{"compound": "HfGeTe4", "space_group": "Cmc2_1, no. 36", "system": "(110) surface, t_film = 11.5 Å", "method": "GGA-PBEsol", "ionization energy [eV]": 4.79}
{"compound": "Al2PSb", "space_group": "P3m1, no. 156", "system": "(11-20) surface, t_film = 12.3 Å", "method": "LAK", "ionization energy [eV]": 4.96}
{"compound": "alpha-calcium fluoride", "system": "(111) surface, t_film = 9.4 Å", "method": "HSE06@PBE", "ionization energy [eV]": 9.84, "observed": "CaF2 (Fm-3m): ionisation energy 11.96 eV (printed as work function, counted from valence band top)"}
{"compound": "indium arsenide", "system": "(110) film, approximately 9 Å thick", "method": "GGA-PBEsol", "ionization energy [eV]": 4.92}